Calculated properties

Q: What does DD-r²SCANH give for calcium acetylide in P2, #3?
A: The calculated band gap is 1.92 eV.